the gas-phase reaction Al(CH3CH(CH2)CH3)2F → Al(CH3CH(CH2)CH3)(CH3)F + CH3CHCH2 | ωB97M-V//PBE0-D3(BJ) (remark: not checked against measurements) | ΔH_r(T = 298 K) 77.7 kJ mol⁻¹
gas-phase reaction Al(CH3CH(CH2)CH3)Br2 → AlBr2 + CH3CH(CH2)CH3 | ωB97M-V//PBE0-D3(BJ) in PySCF (remark: not checked against measurements) | ΔH_r(T = 298 K) 337.5 kJ mol⁻¹
gas-phase reaction CoCp(CO)2 + Si(OH)4 → Co(OSi(OH)3)(CO)2 + CpH, second reactant: a molecular model of a silanol, in a model with no Si-H; surface modeled: silica | PBE0-D3(BJ)//ωB97X-D3(BJ) (remark: not checked against measurements; the new group bends back onto the metal, which a surface may not allow) | ΔH_r(T = 298 K) 94.8 kJ mol⁻¹
the gas-phase reaction Si3H8 + HF → SiH2(SiH3)F + SiH4 | ωB97M-V//PBE0-D3(BJ) (remark: not checked against measurements) | 298 K reaction enthalpy -115.9 kJ mol⁻¹ | G(products) − G(reactants) at 298 K and 1 bar -116 kJ mol⁻¹ | G(products) − G(reactants) at 500 K and 1 bar -115 kJ mol⁻¹ | G(products) − G(reactants) at 700 K and 1 bar -115 kJ mol⁻¹
gas-phase reaction CH2C(NH2)NH2 → CHCNH2 + NH3 | optB88-vdW//PBE0-D3(BJ) (remark: not checked against measurements) | ΔH_r(T = 298 K) 166.0 kJ mol⁻¹
gas-phase reaction SiF3(StBu) → SiF3(SH) + Me2C=CH2 | ωB97M(2)//PBE0-D3(BJ) (remark: not checked against measurements) | 298 K reaction enthalpy 80.8 kJ mol⁻¹
gas-phase reaction cyclo[C(CH2CH3)(SiI3)CHCHCHCH] → cyclo[C(CH2CH3)(SiI2)CHCHCHCH] + I | r2SCAN-D4//PBE0-D3(BJ) (remark: not checked against measurements) | ΔH_r(T = 298 K) 268.4 kJ mol⁻¹
gas-phase reaction Co(iPr-amd)2 + HF → CoF(iPr-amd) + HiPr-amd, iPr-amd: N,N'-diisopropylacetamidinato | ωB97M(2)//PBE0-D3(BJ) (remark: not checked against measurements) | 298 K reaction enthalpy 34.5 kJ mol⁻¹
gas-phase reaction Al(CH3CH(CH2)CH3)2(acac) → Al(CH3CH(CH2)CH3)(acac)(CH3) + CH3CHCH2, acac: acetylacetonate | r2SCAN+rVV10//PBE0-D3(BJ) (remark: not checked against measurements) | ΔH_r(T = 298 K) 81.3 kJ mol⁻¹
gas-phase reaction Ru(CH3)Cp(CO)2 → RuCp(CO)2 + CH3 | RPBE//PBE0-D3(BJ) (remark: not checked against measurements) | ΔH_r(T = 298 K) 197.3 kJ mol⁻¹
gas-phase reaction Ru(PhEt)(chd) → Ru(PhEt) + chd, PhEt: ethylbenzene, chd: 1,3-cyclohexadiene | RPBE//PBE0-D3(BJ) (remark: not checked against measurements) | ΔH_r(T = 298 K) 287.4 kJ mol⁻¹
gas-phase reaction MoO2F2 → MoO2F + F | PBE0-D3(BJ) | ΔH_r(T = 298 K) 538.9 kJ mol⁻¹ | ΔrS at 298 K, 1 bar 152 J/(mol K)
the gas-phase reaction W(OiPr)6 + NH3 → W(NH2)(OiPr)5 + iPrOH | ωB97M(2)//PBE0-D3(BJ) (remark: not checked against measurements) | 298 K reaction enthalpy 67.2 kJ mol⁻¹
abstraction reaction TiCl₄ + CH₃ → TiCl₃ + CH₃Cl in the gas phase | ωB97M-V//ωB97X-D3(BJ) (remark: this method missed its lab check on transition metals' reaction enthalpies) | ΔH_r(T = 298 K) -9.1 kJ mol⁻¹ | ΔG_rxn (100 °C, 1 bar) -17.0 kJ mol⁻¹ | ΔG_rxn (200 °C, 1 bar) -18.4 kJ mol⁻¹ | ΔG_rxn (300 °C, 1 bar) -19.4 kJ mol⁻¹ | ΔG_rxn (400 °C, 1 bar) -20.3 kJ mol⁻¹
gas-phase reaction SiH3N(C(CH3)(NCH3))(CH3) → HMe-amd + SiH2, HMe-amd: N,N'-dimethylacetamidine | CCSD(T)//PBE0-D3(BJ) (remark: not checked against measurements) | ΔH_r(T = 298 K) 273.2 kJ mol⁻¹
gas-phase reaction N2 → 2 N | r2SCAN+rVV10//PBE0-D3(BJ) (remark: not checked against measurements) | ΔH_r(T = 298 K) 914.0 kJ mol⁻¹
gas-phase reaction Ba(OiPr)2 → Ba(OH)(OiPr) + propene | ωB97M(2)//PBE0-D3(BJ) (remark: not checked against measurements) | 298 K reaction enthalpy 64.1 kJ mol⁻¹
homogeneous gas-phase silylation step In(CH₃)₃ + SiH₂Cl₂ → In(SiHCl₂)(CH₃)₂ + CH₄ | PBE0-D3(BJ)//ωB97X-D3(BJ) (remark: not checked against measurements) | ΔH_r(T = 298 K) -60.6 kJ mol⁻¹
gas-phase reaction of RuCl₂(CO)₂ with Si₂H₆ giving the oxidative-addition product Ru(SiH₃)₂Cl₂(CO)₂ | PBE0-D3(BJ)//ωB97X-D3(BJ) (remark: the same calculation in ωB97M-V missed its lab check on transition metals' reaction enthalpies; a species has a lower, rearranged form; the path may end in a higher isomer of the product; a species is a high-lying triplet, not what would really form) | ΔH_r(T = 298 K) 26.9 kJ mol⁻¹
gas-phase addition pathway from MoO₂F₂ + H₂ to MoH(O)(OH)F₂ | ωB97M-V//ωB97X-D3(BJ) (remark: not checked against measurements) | ΔH_r(T = 298 K) 45.0 kJ mol⁻¹ | ΔG_rxn (100 °C, 1 bar) 84.0 kJ mol⁻¹ | ΔG_rxn (200 °C, 1 bar) 94.7 kJ mol⁻¹ | ΔG_rxn (300 °C, 1 bar) 105.5 kJ mol⁻¹ | ΔG_rxn (400 °C, 1 bar) 116.2 kJ mol⁻¹
gas-phase reaction Ca(acac)2 + H2O → Ca(OH)(acac) + Hacac, acac: acetylacetonato | CCSD(T)//PBE0-D3(BJ) (remark: not checked against measurements) | 298 K reaction enthalpy 134.6 kJ mol⁻¹
gas-phase protolysis Pt(CH3)2(cod) + HI → Pt(CH3)(cod)I + CH4, cod: 1,5-cyclooctadiene | PBE0-D3(BJ)//ωB97X-D3(BJ) (remark: the same calculation in ωB97M-V missed its lab check on transition metals' reaction enthalpies) | ΔH_r(T = 298 K) -157.9 kJ mol⁻¹
gas-phase reaction SiCl3OCH(CH3)2 → SiCl3OCHCH3 + CH3 | rev-vdW-DF2//PBE0-D3(BJ) (remark: not checked against measurements) | ΔH_r(T = 298 K) 361.0 kJ mol⁻¹
gas-phase conversion of SiHCl₃ to SiCl₃N(CH₃)₂ via protonolysis by HN(CH₃)₂ with release of H₂ | CCSD(T)//ωB97X-D3(BJ) | ΔH_r(T = 298 K) -67.6 kJ mol⁻¹
gas-phase reaction ScBr3 → ScBr2 + Br | rev-vdW-DF2//PBE0-D3(BJ) (remark: not checked against measurements) | ΔH_r(T = 298 K) 428.1 kJ mol⁻¹
gas-phase reaction WO2Cl2 + SiH4 → WO2HCl + SiH3Cl | ωB97M-V//PBE0-D3(BJ) (remark: not checked against measurements) | 298 K reaction enthalpy 35.8 kJ mol⁻¹ | G(products) − G(reactants) at 298 K and 1 bar 29 kJ mol⁻¹ | G(products) − G(reactants) at 500 K and 1 bar 24 kJ mol⁻¹ | G(products) − G(reactants) at 700 K and 1 bar 19 kJ mol⁻¹
gas-phase ligand exchange Rh(C2H4)2Cp + AlCl3 → Rh(C2H4)2Cl + AlCpCl2 | PBE0-D3(BJ)//ωB97X-D3(BJ) (remark: not checked against measurements) | ΔH_r(T = 298 K) 132.1 kJ mol⁻¹
gas-phase reaction BHBr2 → BBr + HBr | PBE0-D3(BJ) (remark: not checked against measurements) | ΔH_r(T = 298 K) 360.6 kJ mol⁻¹ | ΔrS at 298 K, 1 bar 132 J/(mol K)
abstraction In(CH₃)₃(g) + Cl(g) → In(CH₂)(CH₃)₂(g) + HCl(g) | ωB97M-V//ωB97X-D3(BJ) | ΔH_r(T = 298 K) -12.4 kJ mol⁻¹ | ΔG_rxn (100 °C, 1 bar) -22.9 kJ mol⁻¹ | ΔG_rxn (200 °C, 1 bar) -26.4 kJ mol⁻¹ | ΔG_rxn (300 °C, 1 bar) -29.9 kJ mol⁻¹ | ΔG_rxn (400 °C, 1 bar) -33.5 kJ mol⁻¹
gas-phase ligand exchange Nb((CH3)3CN)(N(CH3)2)3 + Al(CH3)3 → Nb((CH3)3CN)(N(CH3)2)2(CH3) + Al(N(CH3)2)(CH3)2 | PW6B95-D3(BJ)//ωB97X-D3(BJ) (remark: not checked against measurements) | ΔH_r(T = 298 K) 1.1 kJ mol⁻¹
the gas-phase reaction AlH2(EtCp) → AlH2(CH3) + cyclo[C(CH2)CHCHCHCH] | optB88-vdW//PBE0-D3(BJ) (remark: not checked against measurements) | ΔH_r(T = 298 K) 138.7 kJ mol⁻¹
the gas-phase oxidative addition Ir(MeCp) + SiH4 → IrH(MeCp)(SiH3) | r2SCAN-D4//ωB97X-D3(BJ) (remark: the same calculation in ωB97M-V missed its lab check on transition metals' reaction enthalpies; strong spin-orbit coupling is left out) | ΔH_r(T = 298 K) -307.7 kJ mol⁻¹